Simulation summary

ZrNiCd (Cmcm) | PBEsol, harmonic | lowest Γ-point optical phonon frequency (PBEsol, negative if imaginary) 78 cm-1 | ω_max(Γ) (PBEsol, no NAC) 250 cm-1 | lowest phonon frequency at cell-doubling q-points (PBEsol, negative if imaginary) -28 cm-1 | PBEsol frequency of the most unstable phonon mode (negative, or 0 if no mode is unstable) -28 cm-1 | maximum phonon frequency (PBEsol) 273 cm-1